DFT-LDA predicts that monoclinic KNaCdSnS4 (C2) has a theoretical band gap of 1.75 eV.
DFT (PBEsol) gives tetragonal EuCoRuSi2 (I-4m2) a net magnetic moment of 1.35 μB/atom.
r2SCAN meta-GGA gives orthorhombic Ta2NbWRu2 (Cmmm) a lattice constant a of 4.467 Å, a lattice constant b of 13.56 Å and a lattice constant c of 3.185 Å.
DFT (PBEsol) gives the (110) tetragonal Mg4AgGa5 surface (P4/mmm) (4.2 Å slab) a surface energy of 0.77 J/m2.
HSE06 hybrid DFT predicts that a neutral Ta vacancy in TaPt4 (C2/m) (30-atom cell, Pt-rich) (remark: doubtful: it includes the strain energy of another functional's geometry) has a formation energy of 1.70 eV.
r2SCAN+SOC predicts that the (101) surface of ThCl4 (I41/a) (11.5 Å film) has an ionization energy of 8.59 eV.
r2SCAN meta-GGA gives the (100) tetragonal Zr2Sn surface (P4/nmm) (8.1 Å slab) a density of states within about 0.2 eV of the Fermi level of 1.216 states/eV per atom.
r2SCAN meta-GGA gives the point defect Ca_{Mg}^{0} in rhombohedral Ca4Mg3 (R-3) (simulation box of 28 atoms) a density of states within about 0.4 eV of the Fermi level of 0.860 states/eV per atom.
r2SCAN meta-GGA gives a neutral Pd vacancy (site 2 of 5) in TiMnPd14 (P4/mmm) (32-atom cell) a mean outward shift of the defect site's first shell of neighbours of -0.023 Å and a largest shift of a host atom of 0.031 Å.
When undoped BaTiO3 (tetragonal, P4mm) is measured, the band gap is 3.3 eV. HSE06 hybrid DFT gives Li substituting for Ti (site 1 of 2) in BaTiO3 (C2221) (1 in 6) a theoretical widest gap near the Fermi level of 2.528 eV, a theoretical gap between filled and empty levels of 0.000 eV, a net spin moment of the cell of 3 μB and a largest spin moment on one atom of 0.424 μB.
As measured, Ca2GeO4 (I4/mmm) has a = 3.7, c = 11.88 Å (K2NiF4 type, 298 K, X-ray powder diffraction) and a density of 4.42 g/cm³ (K2NiF4 type, 298 K, X-ray density, X-ray powder diffraction). HSE06 hybrid DFT gives K2NiF4-type dicalcium germanate a lattice constant a of 5.280 Å, a lattice constant b of 5.280 Å, a lattice constant c of 11.72 Å, a density of 4.407 g/cm³, a mean distance to the nearest neighbour of 1.986 Å and a mean distance from Ge to its 6 nearest neighbours of 1.873 Å.
HSE06 hybrid DFT predicts that the (110) cubic ZrAuZn2 surface (F-43m) (6.8 Å slab) has a theoretical band gap of 0.00 eV.